When Rb2Pd3ZrS6 (Fmmm) is calculated with HSE, the theoretical band gap Eg is 2.19 eV.
When NiTe4O12 (P1) is calculated with r²SCAN+U, the effective mass of electrons is 0.90 m_e.
We ran r²SCAN+rVV10 shifted to the HSE06 gap on KBa2PaS5 (Immm) and found that its refractive index na at 589 nm is 2.35, its index of refraction along b at a wavelength of 589 nm is 2.30 and its nc(589 nm) is 2.40.
We ran r²SCAN+rVV10 on Hg3SeS2 (Cmc2_1) and found that its ratio of bulk modulus to shear modulus is 4.54, its longitudinal sound velocity vL is 3.12 km s⁻¹, its speed of sound (transverse waves) is 1.29 km s⁻¹, its average sound velocity is 1.46 km s⁻¹, its Debye temperature (ΘD) is 145 K and its minimum lattice contribution to the thermal conductivity is 0.36 W/m·K.